First-principles data

formula	system	method	remark	initial-state Bader charge of O (no core hole) [e]	Q$_{Bader}$ of O (final state, incl. core-hole charge) [e]
hydroxylated m-ZrO$_{2}$($\bar{1}$11) at a bridging OH coverage of 4.5 nm⁻²	surface O atom (bonded to 3 Zr, and to Hf of the adsorbate; 0.7 Å below the adsorbate-free surface's top heavy atom) beside intact adsorbed HfCp2Cl2, adsorption density 0.75 nm⁻²	r2SCAN on r2SCAN+rVV10 geometries	partly dissociated, with a bond stretched by over 18%; at best metastable, as a reacted form is lower; a bond of the surface opens	-1.37	-0.85